Calculated properties

r2SCAN+U+rVV10 gives Ti$_{2}$MoSi(PO$_{4}$)$_{6}$ [R3, no. 146] a mass density of 3.08 g/cm³. the study of a defect (r2SCAN+rVV10, against HSE06's band edges, with one trapped carrier's self-interaction removed) predicts that antimony at the tellurium position (SbTe) in beta-Al$_{2}$Te$_{3}$ has a formation energy of the defect with the Fermi level at mid-gap, under growth conditions that favour it of 0.96 eV. r2SCAN+rVV10 gives the (111) Cs$_{8}$(SH)$_{4}$(SeH)$_{3}$F surface [Pm, no. 6] a surface energy γ of 0.23 J/m^2. HSE06 hybrid DFT predicts that Ba$_{3}$Y$_{2}$Si$_{3}$O$_{12}$ [Ia$\bar{3}$d, no. 230] has a calculated electronic band gap of 4.32 eV. G0W0 with the Wannier-Mott model (from r2SCAN) gives gallium sulfide (Ga$_{2}$S$_{3}$) [I$\bar{4}$2d, no. 122] a lowest G₀W₀-BSE excitation energy at Q = 0 of 3.07 eV. HSE06 hybrid DFT gives Cs$_{16}$Li$_{16}$Co$_{7}$BO$_{32}$ [P1, no. 1] a mass density of 4.42 g/cm³ and a ΔE vs. competing phases of 27 meV/atom. r2SCAN+rVV10 gives RbNaCa2I6 [P-31m] an atomic volume of 44.7 A^3/atom. r2SCAN meta-GGA predicts that Hf$_{5}$Sb$_{3}$As [P6$_{3}$/mcm, no. 193] has a heat of formation of -0.67 eV/atom.